Computed values

1. monoclinic Tl₅InI₆ (C2/m): r²SCAN+rVV10 theoretical energy band gap 1.95 eV
2. rhombohedral Nb₃MoSeS₇ (R3m): HSE06 theoretical energy band gap 0.00 eV
3. tetragonal VNi₃Ga₂ (P4/mmm): r²SCAN theoretical energy band gap 0.00 eV
4. monoclinic Sc₆Se₂S₃ (C2/m): HSE06 theoretical energy band gap 0.00 eV
5. K2OsO2Br4 (I4/mmm): HSE06 theoretical energy band gap 2.94 eV
6. orthorhombic KAmBr₃ (Cmcm): HSE06 theoretical energy band gap 2.13 eV
7. triclinic La₆CrGe₂Se₁₄ (P1): HSE06 theoretical energy band gap 1.54 eV
8. monoclinic K₃Y₂SbTe₆ (C2/m): HSE06 theoretical energy band gap 2.46 eV
9. monoclinic Ba₂ZnB₂S₆ (C2/m): HSE06 theoretical energy band gap 2.06 eV
10. monoclinic Rb₂TlAs (P2₁/m): HSE06 theoretical energy band gap 0.93 eV
11. Rb2KAu3Bi2 (R-3m): HSE06 theoretical energy band gap 1.35 eV
12. monoclinic Ba₂EuNbO₆ (C2/c): r²SCAN theoretical energy band gap 0.61 eV